First-principles data

## bare (110) surface of rutile SnO₂, etch step HF(g) → F (on 1 Sn) + H (on 1 O) (HF splitting its H-F bond, starting over Sn and O), 1.29 nm² slab cell
HSE06-D3(BJ)//r2SCAN+rVV10 results
remark: not checked against measurements; sensitive to the slab's thickness
reaction energy (from the separated reactants to the product): -2.17 eV

## transfer of the cyclic C(CH₂CH₂)CHCHCHCHCH ligand from adsorbed Ru(cyclo[C(CH₂CH₂)CHCHCHCHCH])(CH₂CHCHCH₂) to the Ru(10-15) surface, giving Ru(CH₂CHCHCH₂)* and cyclo[C(CH₂CH₂)CHCHCHCHCH]*
rev-vdW-DF2 results
remark: this method puts whole depositions too far uphill; a bond is so stretched that an adsorbate may be little more than its pieces
reaction energy (each species adsorbed separately): -0.57 eV

## non-crystalline HfO₂ with 6.7 surface OH groups per square nanometer, reaction [C5H7O2]* + Hf(MeCp)2Me(OMe) → Me* + [C5H7O2]Hf(MeCp)2(OMe)* (Hf(MeCp)2Me(OMe) = methoxo(methyl)bis(methylcyclopentadienyl)hafnium) at a full inhibitor layer of acetylacetone (enol) (bound by Hacac + OH* → C5H7O2* + H2O; 3.3 per nm²), less one molecule per cell,, in-plane cell area 1.19 nm²
HSE06-D3(BJ)//r2SCAN+rVV10 results
remark: not checked against measurements; a product has no bond to the surface, and might desorb; one patch of a glass that a learned potential made
reaction energy (from the separated reactants to the adsorbed products): 0.24 eV

## the reaction TiCpCl3* → TiCl3* + (Cp)* on Si-terminated TiSi(210) (axes b < c < a)
optB88-vdW//rev-vdW-DF2 results
remark: this method puts whole depositions too far uphill
reaction energy (each species adsorbed separately): -0.29 eV